{"formula": "Fe7InN2", "sg": "Fm-3m", "case": "Si substituting for In, 1 in 4", "xc": "DFT-HSE06", "largest spin moment on one atom [μB]": 3.179}
{"formula": "rhombohedral Hf3VTe8", "sg": "R-3m, #166", "case": "two-dimensional (2D) nanosheet, thickness 1 layer", "xc": "rev-vdW-DF2", "remark": "doubtful", "largest spin moment on one atom [μB]": 0.000}
{"formula": "orthorhombic CuGeO3", "xc": "DFT (LDA)", "remark": "not the ground state", "largest spin moment on one atom [μB]": 0.535}
{"formula": "monoclinic CaCr2Se4", "sg": "P2/m, #10", "xc": "DFT-PBEsol", "largest spin moment on one atom [μB]": 2.937}
{"formula": "monoclinic SrWO4", "sg": "C2/c, #15", "case": "titanium at the strontium position, 1 out of 4", "xc": "DFT-PBEsol", "remark": "doubtful", "largest spin moment on one atom [μB]": 1.137}
{"formula": "Ni3O8", "sg": "R-3", "xc": "HISS", "remark": "not the ground state", "largest spin moment on one atom [μB]": 1.571}
{"formula": "monoclinic VTaO4", "sg": "P21/c, #14", "case": "(010)-oriented surface, 7.0 Å thick film", "xc": "DFT-HSE06", "largest spin moment on one atom [μB]": 1.663}
{"formula": "elpasolite K2NaFeF6", "xc": "PBEsol+U", "largest spin moment on one atom [μB]": 4.273}
{"formula": "cubic FeNbF6", "sg": "Fm-3m, #225", "xc": "DFT-r2SCAN", "largest spin moment on one atom [μB]": 3.696}
{"formula": "cubic Sr2UCoO6", "sg": "Fm-3m, #225", "xc": "DFT-HSE06", "largest spin moment on one atom [μB]": 2.631}
{"formula": "tetragonal AgCuAsO4", "sg": "I-4, #82", "xc": "DFT (LDA)", "largest spin moment on one atom [μB]": 0.423}
{"formula": "orthorhombic Li2MgBr4", "sg": "Cmmm, #65", "case": "bismuth at the magnesium position, 1 out of 8", "xc": "r²SCAN+D3(BJ)-ATM", "remark": "doubtful: differences from other cells or methods may come from unequal k-meshes, smearings or other settings", "largest spin moment on one atom [μB]": 0.427}
{"formula": "cubic Cs2RuCl6", "sg": "Fm-3m, #225", "xc": "r²SCAN+rVV10", "largest spin moment on one atom [μB]": 1.407}
{"formula": "orthorhombic SrH4N2", "sg": "Fddd, #70", "case": "rubidium at the strontium position, 1 out of 4", "xc": "MS0", "largest spin moment on one atom [μB]": 0.136}
{"formula": "α-Zn3V2O8", "case": "phosphorus at the zinc position (site 1 of 2), 1 out of 6", "xc": "DFT-r2SCAN", "remark": "doubtful", "largest spin moment on one atom [μB]": 1.127}
{"formula": "cubic Ti4SnTe8", "sg": "F-43m, #216", "xc": "HSEsol", "largest spin moment on one atom [μB]": 0.516}